{"formula": "AgZr3", "sg": "No. 221", "case": "-1% biaxial strain in the (001) plane", "xc": "EAM (force field)", "lowest optical phonon frequency at Γ (imaginary shown as negative) [cm⁻¹]": 118.1}